{"formula": "orthorhombic ordered SnS0.5Te0.5", "sg": "Pmc2_1", "case": "(010) surface, t_film = 4.6 Å", "xc": "DFT-HSE06", "ionization potential (IP) [eV]": 5.6}
{"formula": "WMoS2Se2", "sg": "P2/m", "case": "sheet, 2 layers", "xc": "vdW-DF2", "ionization potential (IP) [eV]": 5.0}
{"formula": "CsKNa2Te2", "sg": "P-3m1", "case": "(10-10) surface, 4.6 Å film", "xc": "HSE12", "ionization potential (IP) [eV]": 3.6}
{"formula": "rhombohedral CdPbO3", "sg": "R-3", "case": "(0001) surface, t_film = 10.0 Å", "xc": "mBEEF", "ionization potential (IP) [eV]": 6.5}
{"formula": "monoclinic Ga2Te5", "sg": "C2/m", "case": "two-dimensional structure, number of layers: 2", "xc": "r2SCAN+D3(BJ)", "ionization potential (IP) [eV]": 5.0}
{"formula": "monoclinic Ca2Ge3O8", "sg": "C2/m", "case": "(110) surface, t_film = 15.4 Å", "xc": "DFT (LDA)", "ionization potential (IP) [eV]": 7.1}
{"formula": "KSrSb", "sg": "P63/mmc", "case": "(11-20) surface, 11.5 Å film", "xc": "DFT-r2SCAN", "ionization potential (IP) [eV]": 2.9}
{"formula": "Sn3S4Se2", "case": "two-dimensional structure", "xc": "DFT (LDA)", "remark": "doubtful", "ionization potential (IP) [eV]": 6.5}
{"formula": "Ba2Se3", "sg": "Cmc21", "case": "(010) surface, 8.8 Å film", "xc": "HSE12", "ionization potential (IP) [eV]": 6.1}
{"formula": "rhombohedral Pt3NiO8", "sg": "R-3m", "case": "two-dimensional structure, 1 ML", "xc": "DFT-PBEsol", "ionization potential (IP) [eV]": 7.2}
{"formula": "BeGeN2", "sg": "Pna21", "case": "(010) surface, 14.8 Å film", "xc": "optB86b-vdW", "ionization potential (IP) [eV]": 6.2}
{"formula": "Cs2HfCl4Br2", "sg": "C2/m", "case": "(110) surface, 12.7 Å film", "xc": "DFT (LDA)", "ionization potential (IP) [eV]": 6.2}
{"formula": "Hf2ZrS2Se4", "case": "two-dimensional structure", "xc": "TASK", "ionization potential (IP) [eV]": 6.3}
{"formula": "orthorhombic CuPS", "sg": "Pnma", "case": "(010) surface, t_film = 5.3 Å", "xc": "DFT-PBEsol", "ionization potential (IP) [eV]": 5.0}
{"formula": "ramsdellite TiO2", "sg": "Pnma", "case": "(100) surface, t_film = 18.8 Å", "xc": "DFT-r2SCAN", "ionization potential (IP) [eV]": 8.3, "experiment": "TiO2 (phase not stated): ionisation energy = 7.3 eV"}
{"formula": "cubic MgCuP", "sg": "F-43m", "case": "(110) surface, t_film = 6.1 Å", "xc": "DFT-HSE06", "ionization potential (IP) [eV]": 4.3}